## tetragonal Ti$_3$RuCu$_2$ [P4/mmm]
r²SCAN results
Im ε$_{inter}$ at ħω = 3 eV: 18
Im ε$_{inter}$ at ħω = 5 eV: 13

## SrMg2BiSb [P3m1]
r2SCAN+rVV10 results
elastic constant C$_{11}$: 79.8 GPa
elastic constant C$_{12}$: 24.7 GPa
elastic constant C$_{13}$: 21.3 GPa
elastic constant C$_{33}$: 70.7 GPa
elastic constant C$_{44}$: 30.0 GPa
elastic constant C$_{14}$: 5.8 GPa

## Ca2GaSn2 [C2/m]
r²SCAN results
plasma energy: 2.33 eV
√⟨v_F²⟩: 3.97 ×10⁵ m/s
product of electrical resistivity ρ and carrier mean free path λ: 38.3 ×10⁻¹⁶ Ω m²
smallest principal plasma frequency: 2.27 eV
ħω_p (max): 2.38 eV
resistivity–mean free path product along the best axis: 37.0 ×10⁻¹⁶ Ω m²

## Ti₄AuInN₂ [P6̄m2, hexagonal]
r²SCAN results
mean imaginary part of the interband dielectric function from 800 to 2500 nm: 40